DFT results

At the GGA-PBEsol level, Sc substituting for Sr in SrCu2B2O6 (space group I4/mcm) (1 in 4) (remark: not the ground state) shows a total magnetic moment per cell of 7 μB and a maximum site-projected spin moment of 0.588 μB. According to GGA-PBEsol, IrSrZn2 (space group P6_3/mmc, hexagonal) has a D(E) averaged from about 0.4 eV below to about 0.4 eV above EF of 0.523 states/eV per atom. At the MACE-MPA-0 (machine-learned potential) level, Cl incorporated on the S sublattice (site 1 of 3) in a sheet of S3SeTaW (1 in every 18 substituted) shows a substitution energy of 0.15 eV. According to HSE12, TiZn6Zr5 (010) (space group Cmmm, orthorhombic) (d_slab = 6.9 Å) (remark: doubtful: it includes the strain energy of another functional's geometry) has a surface energy per unit area of 1.92 J m-2. According to r²SCAN, MgZn4S4Se (space group Imm2) has a formation energy per atom of -1.09 eV per atom. According to r²SCAN, neutral antisite Cd on the Mg sublattice in Bi2CdCs2Mg (space group P-4m2, tetragonal) (24-atom host supercell, chemical potentials taken from the elemental phases) has an E_f of 0.59 eV. According to GGA-PBEsol, the (11-20) surface of Mg4IrPtIn2 (space group P-6m2) (6.9 Å film) (remark: doubtful) has a D(E) averaged from about 0.2 eV below to about 0.2 eV above EF of 0.600 states/eV per atom. At the r²SCAN level, neutral antisite Sb on the As sublattice in AsHfSbZr (space group P6_3mc, hexagonal) (32-atom host supercell, chemical potentials taken from the elemental phases) shows an E_f of 1.61 eV. According to TASK, a free-standing 2D crystal of O5PV (space group P4/nmm, tetragonal) (thickness of 2 layers) has an electron band mass of 2.52 m_0. At the r2SCAN+rVV10 level, Pd incorporated on the Rh sublattice in C2LaRh (space group P4_1, tetragonal) (1 in every 8 substituted) shows a substitution energy of 0.56 eV. According to LDA+U, Sb incorporated on the Ge sublattice in GeNa2O5Ti (space group P4/nmm, tetragonal) (1 in every 4 substituted) has a computed maximum bandgap in the neighbourhood of the Fermi energy of 2.030 eV and a computed highest occupied to lowest unoccupied eigenvalue gap of 0.137 eV. According to r2SCAN+D4, Se incorporated on the I sublattice (site 3 of 6) in I2Mg (space group P3m1, trigonal) (1 in every 24 substituted) has a computed maximum bandgap in the neighbourhood of the Fermi energy of 3.050 eV and a computed highest occupied to lowest unoccupied eigenvalue gap of 0.660 eV. According to r2SCAN+rVV10, a sheet of Sn2Pt2SSe7 (space group Cm) (2 layers) has a nearest-neighbor distance averaged over all atoms of 2.513 Å, a thickness between the outermost atoms of 8.822 Å and an average interlayer distance d of 5.802 Å. At the r²SCAN level, a neutral Hf vacancy in ScHfAl4 (space group F-43m) (48-atom cell) shows a D(E) averaged from about 0.4 eV below to about 0.4 eV above EF of 0.407 states/eV per atom. According to r²SCAN, the neutral Tl vacancy in Cl6OsTl (space group R-3m, rhombohedral) (supercell size: 32 atoms) (remark: doubtful) has a total magnetic moment per cell of 0.001 μB and a maximum site-projected spin moment of 1.644 μB. According to r²SCAN, substitutional Lu (12-fold site) in A15 W (1 in every 32 substituted) (remark: doubtful) has a substitution energy of 2.69 eV.